Calculated properties

TiV3 (space group P4/nmm, tetragonal) by DFT (r2SCAN) => ⟨q_Bader⟩(Ti) 0.42 e, ⟨q_Bader⟩(V) -0.13 e
Hf2Ti3As2 (space group C2/m) by DFT (r2SCAN) => ⟨q_Bader⟩(Hf) 0.90 e, ⟨q_Bader⟩(Ti) 0.72 e, ⟨q_Bader⟩(As) -1.98 e